First-principles data

CuPdSr2 in Cm, #8
functional: r2SCAN
D(E) averaged from about 0.4 eV below to about 0.4 eV above E_F: 0.546 states/eV per atom

Hf2RhV3 in R-3m, #166, neutral Rh antisite on the Hf site (Rh_Hf), simulation box of 24 atoms
functional: PBEsol
D(E) averaged from about 0.4 eV below to about 0.4 eV above E_F: 1.065 states/eV per atom

BaMg2Zn2Ge2 in R-3m, Ga substituting for Ge, 1 in 8
functional: HSE06
remark: doubtful
D(E) averaged from about 0.4 eV below to about 0.4 eV above E_F: 0.229 states/eV per atom

Zr4Ta2SiC4 in C2/m
functional: AM05
D(E) averaged from about 0.4 eV below to about 0.4 eV above E_F: 0.332 states/eV per atom

Zn3Al2Si3N8 in Pm, O substituting for N (site 6 of 8), 1 in 16
functional: HSE06
D(E) averaged from about 0.4 eV below to about 0.4 eV above E_F: 0.149 states/eV per atom

Al2In2N3Sb in Pm, #6, neutral In antisite on the Al site (In_Al) (site 4 of 4), simulation box of 32 atoms
functional: HSEsol
D(E) averaged from about 0.4 eV below to about 0.4 eV above E_F: 0.102 states/eV per atom

C3OTi4 in Cmmm, #65, neutral Ti vacancy defect (Vac_Ti) (next to 4 C and 2 O), simulation box of 32 atoms
functional: LDA
D(E) averaged from about 0.4 eV below to about 0.4 eV above E_F: 0.274 states/eV per atom

CaCoO6Te in P312, #149
functional: WC
D(E) averaged from about 0.4 eV below to about 0.4 eV above E_F: 0.431 states/eV per atom
DOS spin polarization near E_F: -70.22 %
highest spin magnetic moment among all atomic sites: 0.660 μB

B2 cobalt monosilicide, W dopant on a Co site (W_Co), on 1 of 16 sublattice sites
functional: vdW-DF-C09
D(E) averaged from about 0.4 eV below to about 0.4 eV above E_F: 0.693 states/eV per atom
DOS spin polarization near E_F: -17.37 %
total magnetic moment per cell: 5.273 μB
highest spin magnetic moment among all atomic sites: 0.663 μB

Au4Ca3Ge2 in C2/m, #12, neutral Au vacancy defect (Vac_Au) (9-fold site), simulation box of 36 atoms
functional: PBEsol
D(E) averaged from about 0.4 eV below to about 0.4 eV above E_F: 0.444 states/eV per atom

Ga2TiZr2 in C2/m, #12, Hf dopant on a Ti site (Hf_Ti), on 1 of 7 sublattice sites
functional: r2SCAN+SOC
D(E) averaged from about 0.4 eV below to about 0.4 eV above E_F: 0.856 states/eV per atom

AlGa3P2Sb2 in Cm, #8
functional: PBEsol
D(E) averaged from about 0.4 eV below to about 0.4 eV above E_F: 0.063 states/eV per atom

AlCu3 in I4/mmm, #139, Pd dopant on a Cu site (Pd_Cu) (site 2 of 2), 16.7% Pd doping
functional: vdW-DF-cx
D(E) averaged from about 0.4 eV below to about 0.4 eV above E_F: 0.313 states/eV per atom

GePRu2Sr in I4mm, #107, Fe dopant on a Ru site (Fe_Ru), on 1 of 10 sublattice sites
functional: HISS+SOC
D(E) averaged from about 0.4 eV below to about 0.4 eV above E_F: 0.341 states/eV per atom

PuNi5 in P6/mmm, Au substituting for Ni (6-fold site), 1 in 30
functional: LDA
D(E) averaged from about 0.4 eV below to about 0.4 eV above E_F: 1.938 states/eV per atom
DOS spin polarization near E_F: 68.69 %
total magnetic moment per cell: 19.36 μB
highest spin magnetic moment among all atomic sites: 4.308 μB

HfSe2TaTe2 in P2/m, #10, Lu dopant on a Hf site (Lu_Hf), on 1 of 4 sublattice sites
functional: PBEsol
D(E) averaged from about 0.4 eV below to about 0.4 eV above E_F: 0.411 states/eV per atom

Al2CuRh3 in P4/mmm, #123, Ga dopant on an Al site (Ga_Al), on 1 of 8 sublattice sites
functional: r2SCAN
D(E) averaged from about 0.4 eV below to about 0.4 eV above E_F: 0.544 states/eV per atom

LaRh4Sb3Sr2 in P-4m2, #115, neutral Sr vacancy defect (Vac_Sr), simulation box of 30 atoms
functional: optB88-vdW
D(E) averaged from about 0.4 eV below to about 0.4 eV above E_F: 0.654 states/eV per atom

Pd2Zr in I4/mmm, #139
functional: PBEsol
D(E) averaged from about 0.4 eV below to about 0.4 eV above E_F: 0.560 states/eV per atom

alpha′-Ag3In in Pm-3m, #221, Bi dopant on an In site (Bi_In), on 1 of 8 sublattice sites
functional: HISS
remark: doubtful
D(E) averaged from about 0.4 eV below to about 0.4 eV above E_F: 0.279 states/eV per atom

AlGa3La in I4mm, #107, neutral Al interstitial (Al_i), simulation box of 25 atoms
functional: HSE06
D(E) averaged from about 0.4 eV below to about 0.4 eV above E_F: 0.364 states/eV per atom

In5LaMn in P4/mmm, #123
functional: LDA
D(E) averaged from about 0.4 eV below to about 0.4 eV above E_F: 0.671 states/eV per atom
DOS spin polarization near E_F: -34.40 %
highest spin magnetic moment among all atomic sites: 2.699 μB

CuRbS3U in Cmcm, #63, Pb dopant on a Cu site (Pb_Cu), on 1 of 6 sublattice sites
functional: vdW-DF2
D(E) averaged from about 0.4 eV below to about 0.4 eV above E_F: 0.601 states/eV per atom
DOS spin polarization near E_F: 87.48 %
total magnetic moment per cell: 13 μB
highest spin magnetic moment among all atomic sites: 2.139 μB

BrI5Mn2 in Amm2, #38
functional: rev-vdW-DF2
D(E) averaged from about 0.4 eV below to about 0.4 eV above E_F: 0.633 states/eV per atom
DOS spin polarization near E_F: 71.40 %
highest spin magnetic moment among all atomic sites: 3.713 μB

Cu3In4Ni5 in P2/m, #10, Ge dopant on an In site (Ge_In) (next to 3 Cu and 7 Ni), on 1 of 8 sublattice sites
functional: PBEsol
D(E) averaged from about 0.4 eV below to about 0.4 eV above E_F: 0.505 states/eV per atom

Au7Bi in Fm-3m
functional: HSE06
D(E) averaged from about 0.4 eV below to about 0.4 eV above E_F: 0.272 states/eV per atom

AlHfInZr in P4mm, #99, neutral Zr antisite on the Hf site (Zr_Hf), simulation box of 32 atoms
functional: HISS
D(E) averaged from about 0.4 eV below to about 0.4 eV above E_F: 0.504 states/eV per atom

Ni5PdPt2 in R3m, #160, Ag dopant on a Ni site (Ag_Ni) (site 1 of 5), 20% Ag doping
functional: MS1
D(E) averaged from about 0.4 eV below to about 0.4 eV above E_F: 0.572 states/eV per atom
DOS spin polarization near E_F: -36.99 %
total magnetic moment per cell: 4.064 μB
highest spin magnetic moment among all atomic sites: 1.067 μB

B11 AuTi, Re dopant on a Ti site (Re_Ti), on 1 of 16 sublattice sites
functional: r2SCAN
D(E) averaged from about 0.4 eV below to about 0.4 eV above E_F: 0.578 states/eV per atom

Ag6AuPd in P-6m2, #187
functional: vdW-DF3-opt1
D(E) averaged from about 0.4 eV below to about 0.4 eV above E_F: 0.270 states/eV per atom

NbSnTiZn in Pmmm, #47
functional: r2SCAN+SOC
D(E) averaged from about 0.4 eV below to about 0.4 eV above E_F: 0.479 states/eV per atom

hexagonal PtSn, Au dopant on a Sn site (Au_Sn), on 1 of 16 sublattice sites
functional: PBEsol
D(E) averaged from about 0.4 eV below to about 0.4 eV above E_F: 0.363 states/eV per atom